DFT results

At the HSE06 on r2SCAN geometries level, an O atom (neighbours Ga at 1.83 Å (which has 3 O), In at 2.12 Å (5 O), In at 2.14 Å (6 O); 2.92 Å from the defect) at an O vacancy holding one H (charge 0; as H on metal; the missing O was bonded to 2 Ga and 1 Zn; nearest metals Zn at 1.7 Å, Ga at 1.7 Å, Ga at 2.7 Å, Ga at 3.6 Å and In at 3.8 Å) in low-density amorphous InGaZnO4 (4.75 g/cm³) (remark: not checked against measurements; a learned potential made the glass; it may ionize in a larger cell; this form is never the stable one in HSE06) shows an isotropic component of the ¹⁷O hyperfine tensor of -67.8 MHz, a ¹⁷O hyperfine coupling A_xx (smallest-magnitude principal value) of -59.5 MHz, an intermediate-magnitude principal component of the oxygen-17 hyperfine interaction of -60.1 MHz and a ¹⁷O hyperfine tensor eigenvalue of greatest magnitude of -83.9 MHz.